At the transition-state theory on rev-vdW-DF2//r²SCAN+rVV10 level, dichlorobis(cyclopentadienyl)hafnium adsorbed on a full inhibitor layer of aniline (bound by aniline + OH* → C6H6N* + H2O; 4.2 per nm²), less one molecule per cell, on a-HfO2 slab with 6.7 surface OH per nm² (1.19 nm² cell) (remark: not checked against measurements; one patch of a glass that a learned potential made; with estimated vibrations) shows a Arrhenius activation energy of molecular desorption (250 °C) of 0.65 eV, a log10 of the rate constant of molecular desorption in s⁻¹ (150 °C) of 9.8, a log10 of the rate constant of molecular desorption in s⁻¹ (250 °C) of 11.3 and a log10 of the rate constant of molecular desorption in s⁻¹ (350 °C) of 12.3.
According to r²SCAN, Al on the Si site at the coincidence interface between tetragonal MoSi2(110) and Ti-terminated TiN(111) (substituting on the most open Si site, one solute atom per 0.71 nm², matched at 4:9 surface cells, rotated by 0.1°, TiN strained by 0.9% and 0.6%) (remark: not checked against measurements; an idealized interface, with no sites tried inside the TiN) has a segregation energy from a substitutional site in bulk MoSi2 (negative if bound) of 0.01 eV.